1. Ga3AsSe2 in P3m1: r2SCAN+D4 volume 24.0 Å³ per atom
2. LuZrTcZn in P4mm: GGA-PBEsol resistivity at 300 K of a square wire 8 nm wide 31.9 μΩ cm
3. Sr2Ga2I in P6_3/mmc: r2SCAN+rVV10 density 4.85 g/cm³, energy above competing phases -64 meV/atom, cohesive energy 3.32 eV/atom, states at Fermi level 0.26 per eV per atom
4. CaIn3P3 in P3m1, temperature: 300, carriers: holes, doping: 19: r²SCAN mobility of holes at 300 K by AMSET along the second-best axis 65 cm²/(V s), share of polar phonons in the pure crystal's scattering of holes at 300 K 94 %, rate at which polar phonons scatter holes in the pure crystal at 300 K 23.7 per ps, mobility with 10¹⁹ holes per cm³ at 300 K by AMSET 211 cm²/(V s), conductivity with 10¹⁹ holes per cm³ at 300 K by AMSET 338 S/cm, holes' deformation potential 3.0 eV
5. K3VO4 in I-42m: r2SCAN+rVV10 theoretical band gap 4.21 eV
6. TeSe2 in R-3m: optB86b-vdW formation energy -0.01 eV per atom
7. Zr2NS in P6_3/mmc: r²SCAN density 6.33 g/cm³, energy above competing phases 75 meV/atom, states at Fermi level 0.38 per eV per atom
8. α-CaAlF5 in C2/c: r²SCAN magnetic moment 0.00 μB per atom
9. BaCdSnAs in P4/nmm, wavelength: 1550, thickness: 10: r²SCAN yellowness b* -7, chroma C* 8, share of sunlight that a flat surface absorbs 55 %, transmittance of daylight through a film 10 nm thick 50 %, width of the hyperbolic range of photon energy 0.99 eV, contrast of the reflectance between polarisations at 1550 nm 48 points
10. BiSbS3 in P2_1/m: r²SCAN electronic permittivity 9.89, lowest optical vibration at Γ 35 cm⁻¹, highest vibration at Γ, with the longitudinal shift 325 cm⁻¹, mean frequency of the polar vibrations 52 cm⁻¹
11. LiLuTl2 in P4/mmm: r²SCAN magnetic moment 0.00 μB per atom
12. K4BeP2 in R-3m: HSE formation energy -0.43 eV per atom
13. Zr2BN in R-3m: PBEsol, Reuss's bound at 300 K Reuss bulk modulus at 300 K by PBEsol 202 GPa
14. ThPtSi in I41md: r²SCAN mean linear thermal expansion at 300 K in the full quasi-harmonic approximation by r2SCAN 8.3 10⁻⁶/K, share of the other modes' expansion at 300 K that stiffening modes cancel, by r2SCAN 0.0 %
15. LiBeH2(BH4) in P1: GGA-PBE formation energy -0.16 eV per atom
16. Bi2Ti4O11 in C2/c: HSE electronic permittivity 5.38, lowest optical vibration at Γ 48 cm⁻¹, highest vibration at Γ, with the longitudinal shift 977 cm⁻¹
17. BaCd2I6 in P2/c: r2SCAN+rVV10 formation energy -1.10 eV per atom
18. CsGe2Br5 in Cm: HSE06+D3 theoretical band gap 1.99 eV
19. LiCu5Be(BF4)F12 in P-1: r2SCAN+rVV10 volume 10.9 Å³ per atom
20. Ba2Zn3Se in R-3m, wavelength: 633, thickness: 10: PBE, for the best-conducting or the mean polarisation energy of the lowest plasmon for the best-conducting or the mean polarisation 9.03 eV
21. GaSnO(BO3) in Pnma: HSE theoretical band gap 3.96 eV
22. TaPd in P4/nmm: r²SCAN magnetic moment 0.00 μB per atom
23. Sc2Ir6P in Fm-3m: r²SCAN magnetic moment 0.00 μB per atom
24. ZnThN2 in R-3m: r2SCAN+rVV10 theoretical band gap 2.30 eV